We ran HSE06 on YIn2Cu3O6 (C2/m) and found that its theoretical band gap is 2.41 eV.

We ran GFN1-xTB (tight binding) on Ge3Si13 (Cm) (-2% strain applied along the [100] axis) and found that its theoretical band gap is 0.27 eV.

We ran HSE06@PBE on Cs2Pb2Br5I (Cmmm) and found that its theoretical band gap is 2.04 eV.

When hafnium zirconate (HfZrO4) (I-4m2) is calculated with PBE0, the theoretical band gap is 6.42 eV.